First-principles data

Compound, Symmetry, Functional, Lattice constant a [Å], Lattice constant b [Å], Lattice constant c [Å]
K3Cu3Th2S7, Cmcm, optB88-vdW, 4.061, 14.009, 24.722